First-principles data

[SnCl3(OH)]2- (solvent: water) (seesaw, singlet) was studied in B3LYP-D4/C-PCM with no outer waters, where its highest harmonic wavenumber equals 3734 cm-1.

gaseous ZrCl3(OPh) was studied in PBE0-D3(BJ), where its Zr-Cl distance (centre to ligand) equals 2.337 Å, its Zr-O distance (centre to ligand) equals 1.881 Å, its intrinsic atomic orbital charge on the central Zr equals 1.37 e and its Bader charge on the central Zr equals 2.45 e.

the reaction SiH* → H* + Si* on Si-terminated TaSi2(10-12) was studied in harmonic transition-state theory on r2SCAN+rVV10//rev-vdW-DF2 (remark: the same calculation in rev-vdW-DF2 missed its lab check on barriers), where its log10 of the forward rate constant in s⁻¹ (200 °C) equals 7.1, its log10 of the forward rate constant in s⁻¹ (300 °C) equals 8.1, its log10 of the forward rate constant in s⁻¹ (400 °C) equals 8.9 and its log10 of the backward rate constant in s⁻¹ (300 °C, per site at unit coverages) equals 8.3.

the aqueous cleavage of the Si-Si bond of SiH3-SiH3 (a cluster model of silicon) by OH⁻ with N(CH3)4⁺ (3 further explicit waters, etchant at 1 mol/L, its parts already together, associative path) was studied in PBE0-D3(BJ)/SMD//B3LYP-D4 (remark: this method missed its lab check), where its Gibbs energy barrier at 25 °C (largest rise from the reactants or any minimum reached first) equals 44.4 kJ/mol and its log10 of the Eyring rate per bond in s⁻¹ (25 °C, 1 mol/L of preassociated etchant) equals 5.0.

Within r2SCAN-D4//PBE0-D3(BJ), the gas-phase reaction ZnMe(CH2SiMe3) → ZnMe + CH2SiMe3 (remark: the same calculation in ωB97M-V missed its lab check) is found to have a bond dissociation enthalpy at 298 K of 291.1 kJ/mol.

An O atom (bonded to 2 In and 2 Zn at 2.05 to 2.18 Å) in amorphous indium gallium zinc oxide with an atomic ratio of In:Ga:Zn = 3:1:2 (defect-free, quenched sample 4) was studied in r2SCAN with semicore states (remark: such values missed their lab check; a learned potential made the glass), where its quadrupole coupling C_Q of ¹⁷O equals -1.56 MHz.

Within LAK on r2SCAN geometries, an O atom (bonded to 3 In and 1 Ga; 3.68 Å from the defect) at an O vacancy (charge +2; the missing O was bonded to 3 In; nearest metals In at 2.6 Å, In at 2.6 Å, In at 2.7 Å, In at 3.1 Å and In at 3.5 Å) in amorphous indium gallium zinc oxide with an atomic ratio of In:Ga:Zn = 3:1:1 (remark: such values missed their lab check; a learned potential made the glass; the sign means little, as η is near 1) is found to have a quadrupole coupling C_Q of ¹⁷O of 1.39 MHz.

B+Lu co-substituted AlN in the zinc blende structure (cation site fractions: B 8.33%, Lu 8.33%) (stress-free, one quasi-random Al40B4Lu4N48 cell) was studied in r2SCAN+rVV10, where its volume per cation site equals 20.83 Å³.

An O atom (bonded to 3 In and 1 Zn; 3.63 Å from the defect) at interstitial H (charge -1; as a hydroxyl; nearest metals Zn at 2.2 Å, In at 2.6 Å, Zn at 2.9 Å, In at 3.1 Å and In at 3.1 Å) in indium zinc oxide (amorphous, 2 In per 1 Zn) was studied in r2SCAN (remark: not checked against measurements; a learned potential made the glass; the structure isn't a minimum in HSE06; it may ionize in a larger cell; metals trap two of the electrons, and in HSE06 such forms are almost never as stable as charge +1; includes a lasting rearrangement of the glass; without the cell's charged background, about 0.2 eV higher per unit of positive charge; with the core hole its sign may differ), where its initial-state O 1s binding-energy shift (relative to its element's mean in the defect-free film) equals 0.38 eV and its initial-state O 1s binding-energy shift (relative to the same atom without the defect) equals 0.04 eV.

CH3OH* → CH3* + OH* on hex. MoSi2(10-11) (Si-term.) was studied in r2SCAN+rVV10//rev-vdW-DF2 (remark: not checked against measurements), where its reaction energy (each species adsorbed separately) equals -1.99 eV.

Within DD-r2SCAN, interstitial H in monoclinic ZrO2 (P21/c) (net spin 1 μB at charge 0 and 0 μB at charge -1, in a metastable form at charge 0) (remark: one charge is never the lowest (negative U); such values missed their lab check) is found to have a relaxation energy (charge 0, from the geometry of charge -1) of 1.67 eV, a Huang Rhys factor (charge 0, from the geometry of charge -1) of 41, an effective phonon energy (charge 0, along the 0/-1 configuration coordinate) of 37 meV, a relaxation energy (charge -1, from the geometry of charge 0) of 1.99 eV, a Huang Rhys factor (charge -1, from the geometry of charge 0) of 38 and an effective phonon energy (charge -1, along the 0/-1 configuration coordinate) of 49 meV.

Within transition-state theory on HSE06-D3(BJ)//r2SCAN+rVV10, the reaction HfCl4 → HfCl3* + Cl* at a full inhibitor layer of aniline (bound by aniline + OH* → C6H6N* + H2O; 3.6 per nm²) on wurtzite CoO(0001) with 5.7 bridging OH per nm² (a model of cobalt's native oxide) (1.40 nm² cell, gas at 10 Pa) (remark: not checked against measurements; from a constrained structure, not a true saddle; the constraint may raise the top; with estimated vibrations) is found to have a Arrhenius activation energy of the reaction from the adsorbed state (250 °C) of 0.22 eV, a log10 of the rate constant of the reaction from the adsorbed state in s⁻¹ (250 °C) of 11.0 and a log10 of the reaction probability per collision (250 °C) of 0.0.

Within r2SCAN ΔSCF on r2SCAN+rVV10 geometries, a C atom (bonded to H, C and S, and to Mo of the surface) of intact adsorbed thiophene on adsorbate-free Mo (110) facet (coverage 0.89 per nm²) (remark: its lab check passed, but had no case like this; at best metastable, as a reacted form is lower) is found to have a core-level C 1s binding energy (from the Fermi level, calibrated to one measured line) of 284.14 eV.

Within LAK on r2SCAN geometries, an In atom (neighbours O at 2.12, 2.15, 2.17, 2.17 and 2.31 Å; nearest metal Zn at 3.09 Å; 4.99 Å from the defect) at an O vacancy (charge +1; the missing O was bonded to 2 In and 1 Ga; nearest metals Ga at 1.9 Å, In at 2.1 Å, In at 3.0 Å, Ga at 3.7 Å and Ga at 3.7 Å) in glassy InGaZnO4 (remark: not checked against measurements; a learned potential made the glass; it may ionize in a larger cell; the isotropic part lacks core polarization; this form is never the stable one in HSE06) is found to have an isotropic ¹¹⁵In hyperfine coupling of 181 MHz, a principal ¹¹⁵In hyperfine value (smallest in size) of 178 MHz, a principal ¹¹⁵In hyperfine value (middle in size) of 178 MHz and a principal ¹¹⁵In hyperfine value (largest in size) of 185 MHz.

NO adsorbed on amorphous Al2O3 with 7.2 OH per nm² (coverage 0.90 per nm², intact) was studied in r2SCAN+rVV10 (remark: one small patch, and a learned potential made the glass; the surface is metastable, as it has a lower form), where its net Bader charge on the adsorbate equals -0.04 e, its vacuum level shift on adsorption equals -0.19 eV and its magnitude of the adsorbate's Hirshfeld spin moment equals 0.93 μB.

Within r2SCAN + Boltzmann transport with a constant relaxation time, Pd5AgP (No. 123) (r2SCAN structure) (remark: this method missed its lab check on Hall coefficients for a constant mean free path) is found to have an ordinary weak-field Hall coefficient at 295 K (negative if electron-like) (field along a) of -1.86 ×10⁻¹⁰ m³/C, an ordinary weak-field Hall coefficient at 295 K (negative if electron-like) (field along c) of -1.55 ×10⁻¹⁰ m³/C and an ordinary weak-field Hall coefficient at 295 K (negative if electron-like) (averaged over directions) of -1.76 ×10⁻¹⁰ m³/C.

an O vacancy near the interface of amorphous Al2O3 on β-Ga2O3(-201) (1.1 Å into the β-Ga2O3 from interface 1, total charge 0, reaction: the O vacancy + H2 → 2 H on its cations) was studied in r2SCAN + harmonic transition-state theory (remark: one path at one site in one model; only H's modes are counted; no tunnelling; not checked against measurements), where its kinetic isotope effect on the forward rate, hydrogen over deuterium (at 125 °C) equals 2.1, its kinetic isotope effect on the forward rate, hydrogen over deuterium (at 400 °C) equals 1.7, its kinetic isotope effect on the reverse rate, hydrogen over deuterium (at 125 °C) equals 0.9 and its kinetic isotope effect on the reverse rate, hydrogen over deuterium (at 400 °C) equals 1.0.

Within transition-state theory on optB88-vdW//r2SCAN+rVV10, tricarbonyl(trimethylenemethane)ruthenium adsorbed on a full inhibitor layer of aniline (bound by aniline + OH* → C6H6N* + H2O; 2.7 per nm²), less one molecule per cell, on amorphous TiO2 surface with an OH density of 4.1 nm⁻² (1.46 nm² cell) (remark: not checked against measurements; one patch of a glass that a learned potential made; with estimated vibrations) is found to have a Arrhenius activation energy of molecular desorption (250 °C) of 0.80 eV, a log10 of the rate constant of molecular desorption in s⁻¹ (150 °C) of 8.0, a log10 of the rate constant of molecular desorption in s⁻¹ (250 °C) of 9.9 and a log10 of the rate constant of molecular desorption in s⁻¹ (350 °C) of 11.1.

Within r2SCAN + a Boltzmann size-effect model, HfNi2Si2 (No. 139) ((100) top surface, current in that plane and perpendicular to [010], single crystal with fully diffuse surfaces) (remark: not checked against measurements; its bulk resistivity comes from a calculation that missed its lab check) is found to have a thin-film resistivity at 295 K (5 nm thick) of 13.6 μΩ cm, a thin-film resistivity at 295 K (10 nm thick) of 11.1 μΩ cm and a thin-film resistivity at 295 K (20 nm thick) of 9.69 μΩ cm.

The reaction H2O(g) → OH* + H* (dissociative adsorption) at two neighbouring atoms of a step's edge (bare Si and bare Si) on otherwise H-covered Si(001)-2×1 with unrebonded SB steps (4.73 nm² cell) was studied in rev-vdW-DF2//r2SCAN+rVV10 (remark: r2SCAN+rVV10 missed its lab check on barriers; a lower path may exist; a spin crossing wasn't calculated), where its activation barrier (from the adsorbed state) equals 0.06 eV, its transition-state energy (relative to the separated reactants) equals -0.93 eV and its reverse barrier equals 1.92 eV.

The etch step *Hf + *OH + HF(g) + H2O(g) → *Hf-F + H2O(g) + H2O(g) (HF turning OH into H2O, with H2O as the proton's relay) on amorphous HfO2 with 6.7 OH per nm² (1.19 nm² cell) was studied in rev-vdW-DF2//r2SCAN+rVV10 (remark: not checked against measurements; a better way to the gas may need less; one patch of a glass that a learned potential made), where its desorption energy of both gaseous products equals 1.02 eV.

Within ωB97M-V/SMD//B3LYP-D4 with 12 explicit outer waters, the solution equilibrium [La(H2O)9]^3+ + NO3^- <=> [La(NO3)(H2O)7]^2+ + 2 H2O with water as the solvent (ligand, in any protonation state: nitrate) (remark: this method missed its lab check; the method's mean absolute error on like measurements is 1.8 log units) is found to have a log10 of the binding constant at 25 °C of 1.8 and a standard Gibbs energy of reaction at 25 °C of -10.4 kJ/mol.

gaseous IrMeF (name: fluoro(methyl)iridium) was studied in binary-encounter-Bethe (BEB) theory on Hartree-Fock orbitals with an ωB97M-V threshold (remark: not checked against measurements; Hartree-Fock's electronic state may differ from DFT's; a ground state's spin is unsure), where its total electron-impact ionization cross section at 10 eV equals 0.123 Å², its total electron-impact ionization cross section at 12 eV equals 0.484 Å², its total electron-impact ionization cross section at 15 eV equals 1.43 Å², its total electron-impact ionization cross section at 20 eV equals 3.31 Å², its total electron-impact ionization cross section at 30 eV equals 6.21 Å² and its total electron-impact ionization cross section at 50 eV equals 8.72 Å².

The initial uptake of MoCl5 after the inhibitor acetylacetone (enol) (100 Pa; a full layer wherever it stays) on adsorbate-free Mo(110) against model SiOCH (methylated a-SiO2, 2.8 Si-bound CH3 and 1.4 OH per square nanometre) (precursor at 10 Pa) was studied in transition-state theory on r2SCAN+rVV10 (no better than guessing on published processes) (remark: this method missed its lab check on sticking probabilities; first steps on ideal surfaces, not a film's selectivity; one patch of a glass that a learned potential made; the slab may have a lower form; this approach missed its lab check on selectivity; uptake on Mo(110) is rough), where its log10 of the uptake rate on Mo(110) over that on SiOCH (250 °C) equals 3.3.